CaCu3O6H6Cl2 (C2) by r²SCAN+rVV10 -> formation energy from the elements -1.27 eV atom⁻¹
lithium technetium arsenide (LiTcAs) (P4/nmm) by DFT-r2SCAN -> formation energy from the elements -0.35 eV atom⁻¹
K3NbO8 (I-42m) by DFT-r2SCAN -> formation energy from the elements -1.54 eV atom⁻¹
cesium lutetium chromium sulfide (Cs5Lu3Cr2S10) (R-3m) by r²SCAN+rVV10 -> formation energy from the elements -1.74 eV atom⁻¹
potassium tantalum fluoride (KTaF6) (Cmme) by DFT-r2SCAN -> formation energy from the elements -3.51 eV atom⁻¹
U3Ru2Si4 (P-62m) by DFT-r2SCAN -> formation energy from the elements -0.53 eV atom⁻¹
cesium titanium sulfide (Cs2TiS4) (Cmcm) by r²SCAN+rVV10 -> formation energy from the elements -1.38 eV atom⁻¹
InOCl (Pmmn) by vdW-DF3-opt2 -> formation energy from the elements -1.54 eV atom⁻¹